Computed values

1. monoclinic Cd2Hg3MgS8Zn2 (C2): PET-OMAD-S (machine-learned potential) shear modulus (Hill average) 19.91 GPa, Young's modulus (Hill average) 54.01 GPa, highest zone-centre vibration of the computed cell 345.8 cm⁻¹, energy of mixing from CdHg2ZnS4 and CdMg2ZnS4 in the C2 structure -0.090 meV/atom, Poisson's ratio (Hill average) 0.356, longitudinal speed of sound in a polycrystal 4.003 km/s
2. trigonal cesium rubidium zinc phosphide (CsRbZn2P2) (P-3m1): r²SCAN+D3(BJ)-ATM volume 27 Å³ per atom
3. BaSb (P-62m), neutral Sb vacancy (site 2 of 2), 36-atom cell, Ba-rich: SG4 (remark: doubtful: it includes the strain energy of another functional's geometry) formation energy -0.5 eV
4. trigonal rubidium lithium ruthenium fluoride (RbLiRuF6) (P312), (11-20) surface plane, 10.6 Å film: r2SCAN magnetic moment 0.3 μB per atom
5. Ba3Mg6Pt3Ag2Au (Fmm2): MACE-MPA-0 (machine-learned potential) transverse speed of sound in a polycrystal 1.683 km/s, elastic Debye temperature 191.6 K
6. WMo2Cr (P4mm): HSE06 (remark: doubtful: it includes the strain energy of another functional's geometry) formation energy 0.3 eV per atom
7. Sb2Se3 (P21/c), sheet, 2 layers: HSE06+D3(BJ) calculated band gap 1.6 eV; vs expt.: bulk Sb2Se3 (orthorhombic, Pnma): band gap = 1.2 eV (0 K, approximate)
8. orthorhombic holmium nickel germanide (HoNiGe2) (Cmcm): PBEsol+DMFT largest lasting moment of a d shell in the paramagnet 0.028 μB, largest instantaneous moment of a d shell 0.974 μB, mass enhancement of the quasiparticles 1.085
9. monoclinic AlCuSTe (Cc), point defect As_Te, 1 in 10: PBEsol (remark: doubtful) net spin moment of the cell 0.269 μB, largest spin moment on one atom 0.032 μB
10. trigonal CdMgSSe (P3m1), point defect As_S (next to 3 Cd and 1 Mg), 1 in 8: M11 (remark: doubtful) net spin moment of the cell 1 μB
11. orthorhombic Ta3TiNb10Pd2 intermetallic (Pmmm): r2SCAN volume 17 Å³ per atom
12. tetragonal B2CaCo2N (I4/mmm), (100) surface plane, 3.4 Å film: HSE12s magnetic moment 0.6 μB per atom
13. rhombohedral In5S2SeTe2 (R-3m), (11-20) surface plane, 8.3 Å film: r2SCAN work function 4.4 eV
14. tetragonal gold thallium sulfide (AuTlS2) (P4/mbm), (100) surface plane, 11.1 Å film: PBEsol work function 5.0 eV
15. tetragonal CaCl2Cs2I2 (I4/mmm), point defect Br_I, 1 in 10: r2SCAN calculated widest gap near the Fermi level 4.992 eV, calculated gap between filled and empty levels 4.992 eV
16. rhombohedral potassium indium fluoride (K3InF4) (R3m): PBEsol volume 19 Å³ per atom
17. orthorhombic Fe2LaNP (Cmcm): PBEsol bulk modulus 192 GPa
18. orthorhombic RuSn4 intermetallic (Ccce): MS0 (remark: doubtful: it includes the strain energy of another functional's geometry) formation energy -0.1 eV per atom
19. tetragonal cobalt palladium silicide (CoPdSi) (P4/nmm), point defect Al_Si, 1 in 8: PBEsol+DMFT largest lasting moment of a d shell in the paramagnet 0.459 μB, largest instantaneous moment of a d shell 1.421 μB
20. tetragonal ZrIn2Ga intermetallic (I4/mmm), (100) surface plane, 6.1 Å film: HSE06 (remark: doubtful: it includes the strain energy of another functional's geometry) surface energy 1.3 J/m²
21. triclinic PdAu2In4 intermetallic (P-1): PET-OMAD-S (machine-learned potential) volume 21 Å³ per atom
22. orthorhombic Mo4Ru5Rh3Co4 intermetallic (Fmm2): HSE06 formation energy 0.1 eV per atom
23. SrFeCoSi2, (100) film, about 12 Å thick, with Eu for the outermost Sr: r2SCAN (remark: doubtful) calculated band gap 0.0 eV
24. In2Al5P4Sb3 (Cm): PBEsol+D3(BJ) (remark: doubtful: it includes the strain energy of another functional's geometry) formation energy -0.2 eV per atom
25. orthorhombic hafnium manganese nitride (Hf3MnN) (Cmcm), (110) surface plane, 12.4 Å film: PBEsol magnetic moment 0.1 μB per atom
26. tetragonal strontium palladium indium silicide (SrPd2InSi) (P4/nmm): PBEsol density of states within about 0.4 eV of the Fermi level 0.528 states/eV per atom, shear modulus (Hill average) 30.20 GPa, Young's modulus (Hill average) 81.76 GPa, elastic constant C11 129.4 GPa, elastic constant C12 58.89 GPa, elastic constant C13 83.98 GPa
27. monoclinic indium gallium aluminum antimonide (InGa4AlSb6) (P2), neutral point defect V_Sb (next to 1 Al, 2 Ga and 1 In), 24-atom cell, from the pure elements: HSE06 (remark: doubtful: it includes the strain energy of another functional's geometry) formation energy 3.1 eV
28. hexagonal Ag3Gd3Ge2Si (P-6): SevenNet-0 (machine-learned potential) bulk modulus 82 GPa
29. Y4ScAg5 (P4/mmm), (110) surface, 9.9 Å film: LDA density of states within about 0.2 eV of the Fermi level 0.984 states/eV per atom
30. orthorhombic YScGa intermetallic (Pnma), (100) surface plane, 7.6 Å film: r2SCAN electron affinity 3.8 eV
31. orthorhombic lanthanum scandium carbide (LaScC) (Pmmn), (010) surface plane, 4.6 Å film: PBEsol work function 2.5 eV
32. orthorhombic lutetium scandium oxide (LuScO3) (Pnma): r²SCAN+rVV10 volume 12 Å³ per atom